At the r2SCAN+rVV10 level, Nd4SbTe3 (Cmmm) (remark: 99% if the elements aren't told apart) shows a largest {hkl} Wulff area fraction of 68 %.